First-principles data

Calculations on tetragonal SnSiGe₂ (No. 115) with LDA yield a ΔEf of 0.06 eV/atom. Calculations on monoclinic SnZnGe₂N₄ (No. 8) with vdW-DF (remark: doubtful: it includes the strain energy of another functional's geometry) yield a ΔEf of 0.18 eV/atom. With SevenNet-0 (machine-learned potential), we obtain for hexagonal Ti₂Co₁₂P₇ (No. 174) a ΔEf of -0.77 eV/atom. With revPBE, we obtain for orthorhombic Ti₃NiSi₈ (No. 65) a ΔEf of -0.24 eV/atom. With PBE, we obtain for monoclinic InAl₂Sb₃ (No. 8) (Cm chemical order, 44% hetero-pairs) a ΔEf of -0.13 eV/atom. With r2SCAN, we obtain for Ta2Nb4AsP5 (Imm2) a ΔEf of -1.01 eV/atom. With PBE+D3(BJ), we obtain for orthorhombic Ru₂ClBr₅ (No. 38) a ΔEf of -0.53 eV/atom. Calculations on hexagonal W₄GaAlC₂ (No. 187) with MACE-MPA-0 (machine-learned potential) yield a ΔEf of 0.00 eV/atom. With PBE+D3(BJ), we obtain for TiSnS4 (P3m1) a ΔEf of -0.93 eV/atom. Calculations on MnP-type palladium monogermanide with r2SCAN (remark: doubtful: it includes the strain energy of another functional's geometry) yield a ΔEf of -0.42 eV/atom. Calculations on tetragonal Ba₂SbTaO₆ (No. 123) with MACE-MPA-0 (machine-learned potential) yield a ΔEf of -2.62 eV/atom. With r2SCAN, we obtain for SnGe3Si12 (R3m) a ΔEf of 0.05 eV/atom.